Calculated properties

monoclinic ordered Mg0.4Cd0.4Hg0.2Te0.2Se0.8 [C2] / DFT (r2SCAN) / volume: 29.2 Å³ per atom
orthorhombic PtCuSn2 [Pnnm] / PET-OMat-S (machine-learned potential) / volume: 20.0 Å³ per atom